Calculated properties

r2SCAN+rVV10 predicts that substitutional Mg on the Ni site in PdNiGe [P4/nmm] (1/8 substitution) has a density of states within about 0.4 eV of the Fermi level of 0.366 states/eV per atom.